First-principles data

At the DFT (r2SCAN) level, an O atom (bonded to 1 In and 3 Zn; 2.62 Å from the defect) at an O vacancy with one H 3.8 Å away (charge -1; as H on metal; the missing O was bonded to 3 In and 1 Zn; the metals nearest to the vacant site are Zn at 1.8 Å, In at 1.8 Å, In at 2.2 Å, Zn at 2.9 Å and In at 3.2 Å) in amorphous indium-zinc oxide (2:1 In:Zn) (remark: not checked against measurements; a learned potential made the glass; it may ionize in a larger cell; metals trap two of the electrons, and in HSE06 such forms are almost never as stable as charge +1; without the cell's charged background, about 0.2 eV higher per unit of positive charge; with the core hole its sign may differ) shows an initial-state O 1s core-level shift (CLS) from the mean O binding energy in the defect-free film of -0.08 eV and an initial-state O 1s core-level binding energy shift relative to the same atom in the defect-free structure of 0.38 eV.
At the DFT (r2SCAN) level, an O atom (bonded to 1 In, 1 Ga and 1 Zn; to 2 In, 1 Ga and 1 Zn without the defect; 3.43 Å from the defect) at two interstitial H from a split H2 (charge 0; as one H on metal and a hydroxyl; the metals nearest to either H are Zn at 1.7 Å, Zn at 1.8 Å, In at 2.7 Å, Zn at 2.7 Å and Zn at 2.7 Å) in amorphous InGaZnO_x (In/Ga/Zn molar ratio 5/1/6) (remark: not checked against measurements; a learned potential made the glass; with the core hole its sign may differ) shows an initial-state O 1s core-level shift (CLS) from the mean O binding energy in the defect-free film of 0.00 eV and an initial-state O 1s core-level binding energy shift relative to the same atom in the defect-free structure of -0.20 eV.
At the DFT (r2SCAN) level, an O atom (bonded to 3 In and 1 Zn; 3.30 Å from the defect) at an O vacancy with one H 2.3 Å away (charge -1; as H on metal; the missing O was bonded to 1 In, 2 Ga and 1 Zn; the metals nearest to the vacant site are Ga at 1.6 Å, In at 1.7 Å, Ga at 2.5 Å, Zn at 2.6 Å and In at 3.7 Å) in amorphous InGaZnO_x (In/Ga/Zn molar ratio 1/2/1) (remark: not checked against measurements; a learned potential made the glass; metals trap two of the electrons, and in HSE06 such forms are almost never as stable as charge +1; without the cell's charged background, about 0.2 eV higher per unit of positive charge; with the core hole its sign may differ) shows an initial-state O 1s core-level shift (CLS) from the mean O binding energy in the defect-free film of -0.62 eV and an initial-state O 1s core-level binding energy shift relative to the same atom in the defect-free structure of -0.28 eV.
According to DFT (r2SCAN), an O atom (bonded to 2 In and 1 Ga; to 3 In and 1 Ga without the defect; 3.82 Å from the defect) at interstitial H (charge -1; as H on metal; nearest metals Ga at 1.8 Å, In at 2.0 Å, In at 2.7 Å, Ga at 3.2 Å and In at 3.4 Å) in amorphous indium-gallium oxide (1:2 In:Ga) (remark: not checked against measurements; a learned potential made the glass; usually not the lowest form at this charge; without the cell's charged background, about 0.2 eV higher per unit of positive charge; with the core hole its sign may differ) has an initial-state O 1s core-level shift (CLS) from the mean O binding energy in the defect-free film of -0.42 eV and an initial-state O 1s core-level binding energy shift relative to the same atom in the defect-free structure of -0.11 eV.